DFT results

A surface N atom (bonded to H and 2 Si; 0.3 Å below the adsorbate-free surface's top heavy atom) beside reacted H2S (split into SH (on Si) and H (on N)) on clean β-Si$_{3}$N$_{4}$(0001) slab (adsorbed at an areal density of 0.67/nm²) was studied in PBEsol ΔSCF on r2SCAN+rVV10 geometries (remark: its lab check passed, but had no case like this; the surface is metastable, as it has a lower form; other products may be lower), where its BE(N 1s) relative to E$_{vac}$ of the surface prior to adsorption (single-line experimental calibration) equals 403.42 eV and its N 1s chemical shift referenced to the substrate's own N 1s line equals 0.61 eV.
Within r2SCAN ΔSCF on r2SCAN+rVV10 geometries, an N atom (in C8H24N4Ta; bonded to 2 C and Ta; accepting an H bond from O; one of 4 alike) of reacted Ta(NMe2)5 (split into C8H24N4Ta (on O) and C2H6N (on Si)) on dried amorphous SiO2, with strained, exposed Si and 1.4 free OH per nm² (coverage 0.69 per nm²) (remark: its lab check passed, but had no case like this; one small patch, and a learned potential made the glass; the surface is metastable, as it has a lower form; other products may be lower) is found to have a BE(N 1s) relative to E$_{vac}$ of the surface prior to adsorption (single-line experimental calibration) of 403.48 eV.